2-manganese tetraphosphide was studied in HSE06 + spin-orbit coupling, where its S (undoped, τ ∝ 1/DOS, 900 K) equals -629 uV/K.
Ba2ZnBiP (space group No. 11) was studied in HSE06 + spin-orbit coupling, where its undoped Seebeck coefficient at 300 K equals 561 uV/K.
the C(100) [Fd-3m]/BaSrTi2O6(110) [I4mm] [perovskite (100)] heterojunction was studied in r²SCAN+rVV10 with HSE06 band edges, where its valence band offset of C with respect to BaSrTi2O6 equals 1.78 eV and its conduction band offset of C with respect to BaSrTi2O6 equals 3.78 eV.
Within r2SCAN meta-GGA, AuIn5 (space group No. 12) is found to have a principal component of the electric field gradient at the gold site of -6.51 ×10²¹ V/m², an asymmetry parameter η of the Au EFG tensor of 0.33, a magnitude of the Au quadrupole coupling constant of 86.0 MHz and a highest-frequency Au NQR line of 43.8 MHz.